bare Si(100) in the p(2×2) buckled-dimer reconstruction, C atom (bonded to O and Mo; C-O 1.14 Å, C-Mo 2.07 Å; one of 3 alike) of intact adsorbed Mo(CO)6, coverage 0.85 per nm²
functional: r2SCAN on r2SCAN+rVV10 geometries
remark: at best metastable, as a reacted form is lower
Bader charge of C (ground state): 0.94 e
range of the initial-state C 1s shifts over the like atoms (highest less lowest): 0.10 eV

hydroxylated monoclinic HfO2(-111), with 2.3 terminal OH and 2.3 bridging OH per nm², C atom (in C5H9O2; bonded to 2 O and C) of reacted tBuCOOH (split into C5H9O2 (on Hf) and H (on O)), coverage 0.76 per nm²
functional: r2SCAN on r2SCAN+rVV10 geometries
remark: other products may be lower
Bader charge of C (ground state): 1.62 e

SiO2 (amorphous, dried, strained and exposed Si, free OH: 1.4/nm²), C atom (bonded to H, O and C) of intact adsorbed MeCHO, coverage 0.69 per nm²
functional: r2SCAN on r2SCAN+rVV10 geometries
remark: one small patch, and a learned potential made the glass; the surface is metastable, as it has a lower form; at best metastable, as a reacted form is lower
Bader charge of C (ground state): 0.87 e

Ru(0001) with a quarter monolayer of atomic oxygen adsorbed at hcp hollows in a (2×2) arrangement, C atom (bonded to 2 H and 2 C; one of 2 alike) of intact adsorbed tricarbonyl(1,3-cyclohexadiene)ruthenium, coverage 0.99 per nm²
functional: r2SCAN on r2SCAN+rVV10 geometries
Bader charge of C (ground state): 0.04 e
Bader charge of C (with the core hole, counting its charge): -1.06 e
adsorbate's gain of Bader electrons with the core hole (which overstates the charge transfer): 0.75

hydroxyl-covered (0001) face of alpha-Al2O3 bearing 15.3 bridged OH groups per square nanometre, C atom (in C5HF6O2, which has no bond to the surface; bonded to O and 2 C; one of 2 alike) of reacted hexafluoroacetylacetone (enol) (split into C5HF6O2 (with no bond to the surface) and H (on O)), coverage 0.73 per nm²
functional: r2SCAN on r2SCAN+rVV10 geometries
remark: other products may be lower
Bader charge of C (ground state): 0.91 e
range of the initial-state C 1s shifts over the like atoms (highest less lowest): 0.09 eV

bare Mo(110), C atom (in CH2O; bonded to 2 H and O, and to 2 Mo of the surface) of the adsorbed product of the step OMe* → H2C=O* + H* (earlier: OMe is adsorbed alone), coverage 0.89 per nm²
functional: r2SCAN on r2SCAN+rVV10 geometries
remark: the product may have lower forms
Bader charge of C (ground state): -0.01 e
Bader charge of C (with the core hole, counting its charge): -0.74 e
adsorbate's gain of Bader electrons with the core hole (which overstates the charge transfer): 0.68

clean RuAl(110) slab, C atom (bonded to 2 H, and to 2 Ru and Al of the surface) of intact adsorbed CH2, coverage 1.00 per nm²
functional: r2SCAN on r2SCAN+rVV10 geometries
Bader charge of C (ground state): -0.68 e
Bader charge of C (with the core hole, counting its charge): -1.26 e
adsorbate's gain of Bader electrons with the core hole (which overstates the charge transfer): 0.88